Calculated properties

formula & symmetry & case & functional & remark & result \\
\hline
amorphous gallium zinc oxide with an atomic Ga:Zn ratio of 1:2 & - & O atom (neighbours Ga at 1.82 Å (which has 4 O), Zn at 1.93 Å (4 O), Zn at 1.95 Å (4 O); 3.23 Å from the defect) at an O vacancy holding one H (charge -1; as H on metal; the missing O was bonded to 1 Ga and 2 Zn; nearest metals Zn at 1.4 Å, Ga at 1.6 Å, Zn at 2.3 Å, Zn at 3.2 Å and Zn at 3.3 Å) & DFT-r2SCAN & such values missed their lab check; a learned potential made the glass; metals trap two of the electrons, and in HSE06 such forms are almost never as stable as charge +1 & quadrupole coupling C_Q of ¹⁷O 5.65 MHz; field-gradient asymmetry η 0.80 \\
monoclinic HfO2 & P21/c & K on Hf's site & DD-RSH-CAM & - & transition level above valence band (+1/0) 1.70 eV \\
the aqueous reaction HOCl + SiH2(OH)(SbH2) → HCl + SiH2(OH)(OSbH2) & - & undissociated molecules at 1 mol/L in pure water, no explicit solvent & ωB97M-V/C-PCM//B3LYP-D4 & checked against only a few measurements & Gibbs energy of reaction at 25 °C -333.2 kJ/mol \\
the gas-phase dissociation NbCl5(thf) → NbCl4(thf) + Cl & - & thf: tetrahydrofuran & ωB97M-V//ωB97X-D3(BJ) & not checked against measurements & bond dissociation energy at 0 K 2.72 eV \\